Computed values

formula  symmetry  case  theory  remark  result
ZrMo3S8  P-6m2  -  HISS  -  N(E) within ~0.4 eV of EF 0.088 states/eV per atom
Ru2MoTi3  #123  -  PBEsol  -  N(E) within ~0.4 eV of EF 0.670 states/eV per atom
CuYMg  #12  cadmium incorporated on the magnesium sublattice, 1 in 12  r2SCAN  -  N(E) within ~0.4 eV of EF 0.670 states/eV per atom
ordered In0.25Ga0.75As0.25Sb0.75  #8  neutral vacant antimony site (next to 5 Ga and 2 Sb), 32-atom cell  r²SCAN+SOC  -  N(E) within ~0.4 eV of EF 0.364 states/eV per atom
PtRh9Ru2  #123  -  r2SCAN  -  N(E) within ~0.4 eV of EF 1.188 states/eV per atom
YSnSi  Fdd2  -  PBEsol  -  N(E) within ~0.4 eV of EF 0.409 states/eV per atom
ordered PtNiGe1.25Si0.75  #8  neutral platinum on the germanium site (site 1 of 4), 32-atom cell  PBEsol  -  N(E) within ~0.4 eV of EF 0.351 states/eV per atom
ordered W0.75Mo0.25O2  #8  neutral vacant tungsten site (site 3 of 3), 36-atom cell  HSEsol  -  N(E) within ~0.4 eV of EF 0.073 states/eV per atom
Nb10Si6C  P-31m  neutral Si vacancy, 34-atom cell  r2SCAN  -  N(E) within ~0.4 eV of EF 0.463 states/eV per atom
Zr3GeSi  #65  -  N12  -  N(E) within ~0.4 eV of EF 0.719 states/eV per atom
Al5Ba5P  #187  neutral phosphorus on the aluminum site (6-fold site), 44-atom cell  r²SCAN+SOC  -  N(E) within ~0.4 eV of EF 0.417 states/eV per atom
PdPtZrMg  #216  zinc incorporated on the magnesium sublattice, 1 in 8  HSE06  -  N(E) within ~0.4 eV of EF 0.488 states/eV per atom
PdCoSi  #129  neutral vacant palladium site, 24-atom cell  PBEsol  -  N(E) within ~0.4 eV of EF 0.907 states/eV per atom
In2PdIrBa  #129  -  PBEsol  -  N(E) within ~0.4 eV of EF 0.552 states/eV per atom
C15 Co2Ta  -  niobium incorporated on the cobalt sublattice, 1 in 16  OFR2  -  N(E) within ~0.4 eV of EF 1.386 states/eV per atom; electron spin polarization in an energy window around EF -13.95 %; net μ_spin per cell 6.493 μB; highest spin moment of any atom 0.773 μB
In5Sr  #191  -  r²SCAN+rVV10  doubtful  N(E) within ~0.4 eV of EF 0.530 states/eV per atom
Sc8C4N  #166  -  PBEsol  doubtful: the average over energy may be far from the value at the Fermi level itself, and can even change the other way  N(E) within ~0.4 eV of EF 0.608 states/eV per atom
ZnPt9Sc2  #123  neutral vacant platinum site (site 4 of 4), 24-atom cell  optB88-vdW  -  N(E) within ~0.4 eV of EF 0.668 states/eV per atom
GaZnZr4  #124  -  TM  -  N(E) within ~0.4 eV of EF 1.170 states/eV per atom
GaTi2N  #194  hafnium incorporated on the titanium sublattice, 1 in 16  r2SCAN  -  N(E) within ~0.4 eV of EF 0.415 states/eV per atom
Hf6NO  #148  -  r²SCAN+SOC  -  N(E) within ~0.4 eV of EF 0.479 states/eV per atom
In2Sb2SeTe5  Cm  neutral In interstitial, 30-atom cell  HSE06+D3(BJ)  -  N(E) within ~0.4 eV of EF 0.255 states/eV per atom
cubic perovskite BaNbO3  Pm-3m  Ca substituting for Ba, 1 in 8  r2SCAN  doubtful  N(E) within ~0.4 eV of EF 0.288 states/eV per atom
Ru3PuC  #221  -  WC  -  N(E) within ~0.4 eV of EF 1.668 states/eV per atom; electron spin polarization in an energy window around EF 73.74 %; highest spin moment of any atom 4.253 μB
ZrScSe3  #188  -  PBEsol  -  N(E) within ~0.4 eV of EF 0.306 states/eV per atom; G_Hill 35.68 GPa; VRH Young's modulus 85.26 GPa; second-order elastic constant C11 77.33 GPa; second-order elastic constant C12 25.51 GPa; second-order elastic constant C13 21.96 GPa
Nb6VAl  Pm-3  -  HSEsol  -  N(E) within ~0.4 eV of EF 0.815 states/eV per atom
Ti2PtAl3  P63/mmc  -  BEEF-vdW  -  N(E) within ~0.4 eV of EF 0.891 states/eV per atom; electron spin polarization in an energy window around EF -7.70 %; highest spin moment of any atom 0.409 μB
MoHfAs  #157  -  PBEsol  -  N(E) within ~0.4 eV of EF 0.425 states/eV per atom
W11NbTa4  #115  neutral vacant tungsten site (site 1 of 7), 32-atom cell  HISS  -  N(E) within ~0.4 eV of EF 0.490 states/eV per atom
α-MoB2  -  palladium incorporated on the molybdenum sublattice, 12.5% Pd  HSE12  -  N(E) within ~0.4 eV of EF 0.302 states/eV per atom
V3TiO8  #1  tantalum incorporated on the vanadium sublattice (site 1 of 3), 1 in 9  HSE06  doubtful: the cell isn't fully relaxed  N(E) within ~0.4 eV of EF 0.000 states/eV per atom; net μ_spin per cell 9 μB; highest spin moment of any atom 1.505 μB
L12 Cu3Pt  -  tantalum incorporated on the platinum sublattice, 1 in 8  WC  -  N(E) within ~0.4 eV of EF 0.447 states/eV per atom